First-principles data

(21-31) twin boundary in hcp Ru with Pd solute, substituting for Ru 0.2 Å from the boundary plane, one solute atom per 0.93 nm² / r2SCAN meta-GGA (remark: this method missed its lab check) / solute binding energy relative to a substitutional site in bulk Ru, negative if bound -0.54 eV
Sn at the Ru(0001)/TiN(111) coincidence interface with N-terminated TiN, substituting on the most open Ru site, one solute atom per 1.01 nm², matched at 16:13 surface cells, rotated by 13.9°, TiN strained by 0.3% and 0.3% / r2SCAN meta-GGA (remark: not checked against measurements; an idealized interface, with no sites tried inside the TiN) / solute binding energy relative to a substitutional site in bulk Ru, negative if bound -0.29 eV